DFT results

optB88-vdW predicts that CrSe2 (P-3m1, No. 164) has a mass per unit volume of 5.68 g/cc, an E_hull (compound itself excluded from the hull) of -9 meV/atom and a D(EF) of 0.59 per eV per atom. r²SCAN predicts that V40BC16 (P1, No. 1) (spin-unpolarized) has a mass per unit volume of 6.21 g/cc, an atomisation energy per atom of 5.98 eV per atom and a D(EF) of 0.449 per eV per atom.